Calculated properties

formula, symmetry, system, theory, remark, interaction energy of the pair (negative for attraction) [eV]
Ta6SbAs8P3, Cm, far pair, PBEsol, doubtful: the reference from which the result counts may be unsound, -0.012
Ga3Al2B10P15, P1, far pair, r2SCAN, doubtful: the reference from which the result counts may be unsound, -0.057
Mg11ScB4N12, #8, well-separated dopants, r2SCAN, doubtful, -0.313
In2Ga5GeP2Sb6, #1, two dopants in close proximity, HSE06, doubtful: it includes the strain energy of another functional's geometry, -0.310